Computed values

- adsorbed Re cluster of size n = 3 on Si(111) whose top Si atoms each carry one H, lowest form found, including any reaction with the surface: r²SCAN+rVV10 (remark: it reacts with the surface, and a lower structure may well be missing) shortest Re-Re distance within the cluster 2.35 Å, shortest distance to a surface H atom 1.64 Å, net Hirshfeld spin moment on the cluster 0.5 μB, adhesion energy against the free cluster frozen in this shape (positive if bound) 10.51 eV
- Re2/W(110), lowest flat-lying form: r²SCAN+rVV10 shortest Re-Re distance within the cluster 2.64 Å, shortest distance to a surface W atom 2.42 Å, net Bader charge on the cluster -0.98 e, net Hirshfeld spin moment on the cluster 0.0 μB, adhesion energy against the free cluster frozen in this shape (positive if bound) 12.18 eV
- a 5-atom Re cluster on graphene, lowest heaped or upright form: r²SCAN+rVV10 shortest Re-Re distance within the cluster 2.25 Å, shortest distance to a surface C atom 2.24 Å, net Bader charge on the cluster 1.13 e, net Hirshfeld spin moment on the cluster 0.0 μB, adhesion energy against the free cluster frozen in this shape (positive if bound) 3.12 eV
- cluster of 6 Re atoms on a WSe$_2$ monolayer, lowest flat-lying form: r²SCAN+rVV10 shortest Re-Re distance within the cluster 2.26 Å, shortest distance to a surface Se atom 2.44 Å, net Bader charge on the cluster 0.78 e, net Hirshfeld spin moment on the cluster 2.4 μB, adhesion energy against the free cluster frozen in this shape (positive if bound) 3.94 eV